Compound & Case & Method & Remark & Result \\
\hline
interstitial Ag in amorphous HfO$_2$ & in charge state +1, mean value across supercells & r²SCAN+rVV10 on r²SCAN geometries & not checked against measurements; a learned potential made the glass; a lower path may be missing; the glass settles at the lowest site, which raises the barrier & barrier to migrate 10 Å from its lowest site 2.74 eV \\
a 2-atom Zn cluster on Ru(0001), with a full layer of H in fcc hollows & lowest form found, unreacted with the surface & RPBE & the same calculation in r2SCAN+rVV10 missed its lab check & energy per atom relative to the bulk metal 0.55 eV; binding energy per atom against free atoms (positive if bound) 0.19 eV \\